First-principles data

With harmonic transition-state theory on rev-vdW-DF2, we obtain for the reaction AlH3(N(CH3)3)* → AlH3* + N(CH3)3* on Al-terminated Al3Ti(110) precovered with 6.4 I per nm² (simulation cell of 1.4 nm² in the surface plane) (remark: this method missed its lab check on clean surfaces' barriers; an adsorbed state may be short-lived; the layer has a lower arrangement that the search missed; only an estimate, as no saddle converged; may be too fast, as any rise to the separated fragments isn't counted) a lg(k$_{fwd}$/s⁻¹) at 200 °C of 5.1, a lg(k$_{fwd}$/s⁻¹) at 300 °C of 6.8 and a lg(k$_{fwd}$/s⁻¹) at 400 °C of 8.0. With DD-RSH-CAM, we obtain for interstitial Ag in HfZrO4 (space group Cmmm) a shortest Ag–O separation, defect charge +3 of 1.92 Å, a shortest Ag–O separation, defect charge +2 of 2.00 Å, a shortest Ag–O separation, defect charge +1 of 2.16 Å and a shortest Ag–O separation, defect charge -1 of 2.25 Å. Calculations on the reaction O-W(NtBu)2(NMe2)* → O-WH(NtBu)2* + MeN=CH2 (β-hydride elimination; following O-H* + W(NtBu)2(NMe2)2 → O-W(NtBu)2(NMe2)* + HNMe2; the grafted W is bonded to one O of the surface) on α-cristobalite SiO$_2$(101) surface with 4.9 single silanol groups/nm² (periodic cell with a 1.63 nm² cross section) with r2SCAN+rVV10 yield a highest occupied level of the slab relative to the vacuum level before the reaction of -5.59 eV, a slab LUMO energy relative to vacuum before the reaction step of -1.38 eV and a μ$_z$(TS) − μ$_z$(initial surface) per cell with z pointing out of the surface of 0.33 e Å. With PBEsol on HSE06 geometries, we obtain for a Ga dangling bond (backed by three N) with added OH (charge 0; 0.3 Å into the amorphous Al2O3 from the interface at the Ga face (0001) of Al0.25Ga0.75N; nearest its centre are O at 0.6 Å, H at 1.1 Å and Ga at 1.4 Å) in a stack of Al2O3 on Al0.25Ga0.75N(0001) (remark: atoms' shifts narrowly missed their lab check; one small model of the interface; the glass has partly ordered) an initial-state shift in the 1s binding energy of one nitrogen atom caused by the defect centered 4.3 Å away of 0.12 eV. Calculations on the formation of Sn(N(CH$_3$)$_2$)3(SiH$_3$) and HN(CH$_3$)$_2$ from Sn(N(CH$_3$)$_2$)4 and SiH$_4$ in the gas phase with ωB97X-D3(BJ) yield an entropy of the singlet transition state relative to the separated reactants at 298 K and 1 bar of -126.6 J/(mol K) and a zero-point energy of the singlet transition state relative to the separated reactants of 3.3 kJ mol⁻¹. Calculations on the aqueous cleavage of the Ge-O bond of Ge(GeH3)2(OH)-OGeH3 (a cluster model of germanium's native oxide) by HF2⁻ (3 further explicit waters, etchant at 1 mol/L, associative path) with ωB97M-V/C-PCM//B3LYP-D4 (remark: this method missed its lab check) yield a Gibbs free energy of the reactant complex relative to the separated reactants at 25 °C of 24.2 kJ mol⁻¹, a G$_{rel}$ of the Ge–F bond-forming, H-transfer transition state TS1 (25 °C, zero at separated reactants) of 52.9 kJ mol⁻¹, a G(adduct intermediate) − G(separated reactants) at 25 °C of 39.6 kJ mol⁻¹ and a G(product complex) − G(separated reactants) at 25 °C of 34.4 kJ mol⁻¹. Calculations on interstitial iron (Fe$_{i}$) diffusion in Si$_2$N$_2$O (space group No. 36) (path: the lowest for long-range travel along one line, charge +2) with PBEsol (remark: the supercell may bias an open shell's anisotropy; not checked against measurements) yield a minimum eigenvalue of ΔP$_{ij}$ = P$_{ij}$(saddle) − ⟨P$_{ij}$(ground state)⟩, averaged over orientations, P being the elastic dipole tensor (positive for expansion) of 3.5 eV, an intermediate principal component of the activation elastic dipole, saddle point minus orientation-averaged ground state (positive if it expands the crystal) of 7.0 eV and a largest principal value of the saddle-point elastic dipole tensor relative to the orientationally averaged ground-state dipole tensor (positive for lattice expansion) of 13.2 eV. Calculations on a Hf atom (bonded to 1 F at 1.91 Å and 6 O at 2.00 to 2.70 Å; bonded to the added F; 3.2 Å into the amorphous HfO2 from the interface) at an O dangling bond (backed by one Hf) with F in place of the O (charge 0; 1.5 Å into the amorphous HfO2 from the interface) in a stack of amorphous HfO2 on monolayer WS2 with PBEsol ΔSCF on HSE06+D3(BJ) geometries (remark: atoms' shifts narrowly missed their lab check; one small model of the interface; the frozen core made Hf's shifts 21% too large in test molecules) yield a Hf 4f chemical shift relative to the same atom in the absence of the defect of 0.31 eV, an initial-state Hf 4f binding energy shift relative to the same atom in the defect-free structure of 0.26 eV and a ΔE$_B$^final(Hf 4f), screening term only, vs. the same atom without the defect of 0.05 eV. With G0W0@ωB97X-D3(BJ)//ωB97X-D3(BJ), we obtain for gaseous LaCl3(SMe2) (name: trichloro(dimethyl sulfide)lanthanum) (remark: not checked against measurements) an electron binding energy of occupied level 7, numbered downward from the highest with degenerate levels taken together of 14.1 eV, an electron binding energy of occupied level 8, numbered downward from the highest with degenerate levels taken together of 15.5 eV, an electron binding energy of occupied level 9, numbered downward from the highest with degenerate levels taken together of 15.9 eV, an electron binding energy of occupied level 10, numbered downward from the highest with degenerate levels taken together of 16.4 eV, an electron binding energy of occupied level 11, numbered downward from the highest with degenerate levels taken together of 20.8 eV and an electron binding energy of occupied level 12, numbered downward from the highest with degenerate levels taken together of 22.8 eV. Calculations on an O atom (bonded to 3 In and 1 Zn; to 4 In without the defect; 2.79 Å from the defect) at an O vacancy holding one H (charge -1; as H on metal; the missing O was bonded to 4 In; nearest metals In at 1.9 Å, In at 2.0 Å, In at 2.3 Å, In at 2.9 Å and Zn at 3.7 Å) in amorphous indium zinc oxide with an atomic In:Zn ratio of 5:1 with r2SCAN (remark: not checked against measurements; a learned potential made the glass; it may ionize in a larger cell; metals trap two of the electrons, and in HSE06 such forms are almost never as stable as charge +1; without the cell's charged background, about 0.2 eV higher per unit of positive charge; with the core hole its sign may differ) yield an initial-state O 1s core-level shift (CLS) from the mean O binding energy in the defect-free film of -0.38 eV and an initial-state chemical shift of the O 1s XPS binding energy from the same atom's defect-free value of -0.01 eV. With r2SCAN+rVV10, we obtain for a C atom (bonded to 3 H and N; one of 3 alike) of intact adsorbed AlH3(NMe3) on Ru(0001), with a full layer of H in fcc hollows (coverage 0.99 per nm²) a length of the shortest carbon–hydrogen bond of 1.09 Å, a largest bonded C–H distance of 1.10 Å, a length of the C–N bond of 1.48 Å and a height z (z = 0 at the top heavy atom of the adsorbate-free surface) of 4.7 Å. With r2SCAN, we obtain for interstitial iridium (Ir$_{i}$) diffusion in WSi$_2$ (space group No. 139) (remark: not checked against measurements; may not be converged with the cell's size) a formation energy of the highest transition state for Ir migration, referenced to bulk Ir of 8.13 eV. With harmonic transition-state theory on RPBE//rev-vdW-DF2, we obtain for the reaction MoO(Cp)* → Mo(Cp)* + O* on Mo(321) (remark: an adsorbate's ring lies on the surface, and has nearly left its metal) a lg(k$_{fwd}$/s⁻¹) at 200 °C of 7.2, a lg(k$_{fwd}$/s⁻¹) at 300 °C of 8.2 and a lg(k$_{fwd}$/s⁻¹) at 400 °C of 8.9. With G0W0@ωB97X-D3(BJ)//ωB97X-D3(BJ), we obtain for gaseous Ir(thd)(CO)2 (name: dicarbonyl(2,2,6,6-tetramethyl-3,5-heptanedionato)iridium) (remark: not checked against measurements) an electron binding energy of occupied level 31, numbered downward from the highest with degenerate levels taken together of 19.8 eV, an electron binding energy of occupied level 32, numbered downward from the highest with degenerate levels taken together of 21.2 eV, an electron binding energy of occupied level 33, numbered downward from the highest with degenerate levels taken together of 22.5 eV, an electron binding energy of occupied level 34, numbered downward from the highest with degenerate levels taken together of 23.9 eV, an electron binding energy of occupied level 35, numbered downward from the highest with degenerate levels taken together of 26.0 eV and an electron binding energy of occupied level 36, numbered downward from the highest with degenerate levels taken together of 31.8 eV. With PBEsol on HSE06 geometries, we obtain for Ga on Zr's site next to Sc on Zr's site in monoclinic ZrO2 (space group P21/c) (charge -1, spin 1/2, about C1 symmetry, nucleus: Ga with 6 O at 1.92 to 2.11 Å, part of the defect, 2.11 Å from the atom with the most spin) (remark: this charge is never the stable one; the isotropic part lacks core polarization) a ⁶⁹Ga isotropic hyperfine coupling of -61.0 MHz and a dipolar hyperfine coupling T(⁶⁹Ga) (A∥ = A$_{iso}$ + 2T) of -0.94 MHz. Calculations on an O atom (neighbours Ga at 1.91 Å (which has 4 O), In at 2.25 Å (5 O), In at 2.26 Å (5 O), In at 2.53 Å (6 O); 3.18 Å from the defect) at an O vacancy (charge +2; the missing O was bonded to 2 In and 2 Ga; nearest metals Ga at 2.3 Å, In at 2.3 Å, Ga at 2.4 Å, In at 2.6 Å and Ga at 3.4 Å) in amorphous indium gallium oxide with an atomic In:Ga ratio of 3:1 (broadening = 1 eV, energy calibrated to expt. ZnO peak) with LAK with a full core hole on r2SCAN geometries (remark: not checked against measurements; a learned potential made the glass; includes a lasting rearrangement of the glass) yield an O K-edge XAS peak cross-section (1st of 2 peaks) of 1.33 Mb and an O K-edge XAS peak cross-section (peak 2 of 2) of 0.67 Mb.